DFT results

## rhombohedral GaBAs₂ (112̄0) surface [R3m, #160], 14.9 Å thick film
DFT (PBE) results
surface energy: 0.34 J/m2

## orthorhombic Mo₂Fe intermetallic [Fmmm, #69], (0 0 1)-oriented surface, 19.3 Å thick film
PW91 results
density of states within about 0.2 eV of the Fermi level: 0.824 states/eV per atom
spin polarisation near the Fermi level: 4.88 %
largest spin moment on one atom: 2.336 μB